compound & symmetry & case & functional & remark & IP [eV] \\
\hline
Sn2GeBi3Sb3Se12 & - & 2D sheet & revPBE & doubtful & 5.30 \\
alpha-CdSO4(100) surface & Pmn21 & d_slab = 13.0 Å & HSE06@PBE & - & 9.02 \\
HfSe2 & - & 2D sheet & hybrid DFT (HSE06) & - & 5.91 \\
monoclinic BiSb3Se3Te3 & Cm & 2D sheet, 2-layer & DFT (LDA) & - & 5.07 \\
monoclinic InAlS3 & Cm & 2D sheet, 2-layer & PBE+D3 & doubtful & 6.50 \\
chalcopyrite AgInSe2 & I-42d & (110) surface, 8.6 Å film & DFT (r2SCAN) & - & 5.88 \\
tetragonal LaSi2NbO8(100) surface & I-4m2 & d_slab = 10.4 Å & HSE06@PBE & - & 8.10 \\
CsCdBr3 & P63/mmc & (10-10) surface, 20.5 Å film & DFT (PBE) & - & 5.84 \\